* C4HfTa3 (Pm-3m): PBE incompressibility 306 GPa
* Zn5Ga3 (R-3m): PET-OMAD-S (machine-learned potential) incompressibility 72 GPa
* CaPd5 (P6/mmm): MACE-MPA-0 (machine-learned potential) incompressibility 104 GPa
* ordered Y3Sc0.5In0.5N4 (R-3m): SevenNet-0+D3(BJ) (machine-learned potential) incompressibility 159 GPa
* RbI (rubidium iodide) (Pm-3m), in the CsI lattice: PET-OMAD-S (machine-learned potential) incompressibility 8 GPa; vs experimental value: unstrained RbI (NaCl structure, Fm-3m): bulk modulus = 10.5 GPa (298 K, adiabatic)
* ordered Cd0.25Zn0.75S0.75Se0.25 (Pm): PET-MAD-S 1.6 (machine-learned potential) incompressibility 67 GPa
* NbW5 (Cmmm): PBE incompressibility 280 GPa
* GaAlN2 (P3m1): PET-OMat-S (machine-learned potential) incompressibility 180 GPa